Computed values

r2SCAN meta-GGA run on YSiB in P-6m2, no. 187 finished: electronic DOS at the Fermi energy = 0.16 per eV per atom
r2SCAN+U run on rutile MoO₂ finished: electronic DOS at the Fermi energy = 0.098 per eV per atom
r2SCAN meta-GGA run on Mg₂Ag₅Ga in Pbam, no. 55 finished: electronic DOS at the Fermi energy = 0.27 per eV per atom
r2SCAN meta-GGA run on Sc₄CoGa₁₂ in Im-3m, no. 229 finished: electronic DOS at the Fermi energy = 0.25 per eV per atom
r2SCAN meta-GGA run on Mg₁₄ZrCu in P-6m2, no. 187 finished: electronic DOS at the Fermi energy = 0.39 per eV per atom
r2SCAN+rVV10 run on Y3C in Immm finished: electronic DOS at the Fermi energy = 0.65 per eV per atom
r2SCAN meta-GGA run on Y₂RuPdAl₄ in Amm2, no. 38 finished: electronic DOS at the Fermi energy = 0.59 per eV per atom
r2SCAN meta-GGA run on ScWB₄ in P6/mmm, no. 191 finished: electronic DOS at the Fermi energy = 0.26 per eV per atom
r2SCAN meta-GGA run on YScCuGa in F-43m, no. 216 finished: electronic DOS at the Fermi energy = 0.58 per eV per atom
r2SCAN meta-GGA run on ScNi2B2 in I4/mmm finished: electronic DOS at the Fermi energy = 0.60 per eV per atom
r2SCAN meta-GGA run on La₂PdGa₂ in C2/m, no. 12 finished: electronic DOS at the Fermi energy = 0.64 per eV per atom
r2SCAN meta-GGA run on Sc8NiZn2 in C2/m finished: electronic DOS at the Fermi energy = 0.65 per eV per atom
r2SCAN meta-GGA run on RuRhZnGe in F-43m, no. 216 finished: electronic DOS at the Fermi energy = 0.28 per eV per atom
r2SCAN+rVV10 run on Y₆Te₂Se in C2/m, no. 12 finished: electronic DOS at the Fermi energy = 0.55 per eV per atom
r2SCAN meta-GGA run on Fe₃Ni₅ in Cmmm, no. 65 finished: electronic DOS at the Fermi energy = 0.51 per eV per atom
r2SCAN meta-GGA run on HfTi3Rh2 in P4mm finished: electronic DOS at the Fermi energy = 0.46 per eV per atom